Simulation summary

Crystal & Theory & Remark & Result \\
\hline
P63/mmc CuScO2(10-10) on Pmc21 InGaN2(010) [wurtzite (10-10)] & r2SCAN+rVV10 & - & work per unit area to separate the interface into two free surfaces 1.20 J/m^2; shortest film–substrate distance 2.26 Å; interface dipole barrier 0.286 eV \\
orthorhombic Mo$_{2}$C (101) on rhombohedral NaLuS$_{2}$ (0001) & r2SCAN+rVV10 & this method failed a lab check: work of separation & work per unit area to separate the interface into two free surfaces 1.11 J/m^2 \\
B32 LiGa (111) on hexagonal MnAs (10-10) & r2SCAN+rVV10 & - & work per unit area to separate the interface into two free surfaces 1.24 J/m^2; shortest film–substrate distance 2.52 Å; ΔΦ (film relative to the substrate) -1.70 eV \\
Fd-3m YNi2(111) on P63/mmc Tc(0001) & r2SCAN+rVV10 & - & work per unit area to separate the interface into two free surfaces 3.42 J/m^2; shortest film–substrate distance 2.43 Å; ΔΦ (film relative to the substrate) -1.01 eV \\
cubic MgS (100) on tetragonal CaMoO$_{4}$ (001) & r2SCAN+rVV10 & - & work per unit area to separate the interface into two free surfaces 1.04 J/m^2; shortest film–substrate distance 2.07 Å; interface dipole barrier 0.157 eV \\
hexagonal Re (0001) on α-Co$_{2}$Si (001) & r2SCAN+rVV10 & - & work per unit area to separate the interface into two free surfaces 4.98 J/m^2; shortest film–substrate distance 2.41 Å; ΔΦ (film relative to the substrate) 0.311 eV \\
2L-HfSe$_{2}$ & r2SCAN+rVV10 & this method failed a lab check: work of separation & energy per unit area required to separate the layers 0.284 J/m^2 \\
rhombohedral B (01-12) on Nowotny–Juza LiZnN (100), lattice match 3 & r2SCAN+rVV10 & - & work per unit area to separate the interface into two free surfaces 3.75 J/m^2; shortest film–substrate distance 1.47 Å; interface dipole barrier 1.26 eV \\